First-principles data

Task: estimate the LC-ωPBE-D3(BJ)/SMD//B3LYP-D4 result for Si–F bond cleavage in Si(OH)3-F via acid hydrolysis with H3O⁺ in water (2 additional explicit H₂O, etchant at 1 mol L⁻¹, associative reaction path) (remark: this method missed its lab check; the change with temperature is unreliable; probably too high, as the hydronium must stay beside the bond).
Answer: log₁₀(k_TST/s⁻¹) per bond (80 °C, [etchant] = 1 M) -1.4 and log₁₀(k_TST/s⁻¹) per bond (160 °C, [etchant] = 1 M) -0.2